Formula, Symmetry, System, Functional, Remark, Result, measured
MoSSe, -, sheet, DFT (r2SCAN), doubtful: it includes the strain energy of another functional's geometry, ΔH_f -0.86 eV per atom, -
wurtzite InAs, P6₃mc, -, GFN1-xTB (tight binding), -, incompressibility 53 GPa, "InAs (cubic, F-43m): bulk modulus 58 GPa"
elpasolite Cs₂LiLaCl₆, Fm3̄m, under +1.5% shear between [001] and [110], DFT (r2SCAN), without LO-TO splitting, highest optical phonon frequency at Γ 275 cm^-1, -
AuAg₂Sn, Amm2, -, MACE-MPA-0 (machine-learned potential), -, Voigt–Reuss–Hill shear modulus 14.17 GPa; isotropic Young's modulus in the Voigt–Reuss–Hill (VRH) scheme 39.83 GPa, -
Lu2SbBi, R-3m, -, DFT-PBE, doubtful: it includes the strain energy of another functional's geometry, ΔH_f -0.86 eV per atom, -
NbMoS₄, -, "sheet, uniaxially strained in-plane by -0.75%, normal to a shortest lattice vector", PW91, -, mean density of states in a window of roughly ±0.2 eV centred on E_F 0.491 states/eV per atom, -
InAlO₃, Pm3̄m, -, MACE-MPA-0 (machine-learned potential), -, Voigt–Reuss–Hill shear modulus 76.20 GPa; isotropic Young's modulus in the Voigt–Reuss–Hill (VRH) scheme 194.7 GPa; elastic stiffness coefficient c11 238.7 GPa; elastic stiffness coefficient c12 99.78 GPa; elastic stiffness coefficient c44 81.04 GPa; Poisson's ratio ν_H in the Hill approximation 0.278, -
WTe₂, -, "sheet, uniaxially strained in-plane by +1.6%, normal to a shortest lattice vector", PW91, -, EA 3.82 eV, -
In₃AlN₂Sb₂, Cmm2, -, DFT-PBE, -, cell volume per atom 22.9 Å³/atom, -
CdZnSn₂Sb₄, I4̄, -, MACE-MPA-0 (machine-learned potential), -, cell volume per atom 34.1 Å³/atom, -
MoCr₂, Fd3̄m, -, DFT-PBE, -, cell volume per atom 13.2 Å³/atom, -
TiVGe₂Si₂, F222, uniaxially strained by +1.6% along [100], DFT (r2SCAN), -, mean density of states in a window of roughly ±0.2 eV centred on E_F 0.350 states/eV per atom, -